PET-OMat-S+D3(BJ) (machine-learned potential) run on ZrGe5N8 (space group R-3m) finished: heat of formation = -0.3 eV/atom
PBEsol run on WTeSe, freestanding sheet finished: heat of formation = -0.3 eV/atom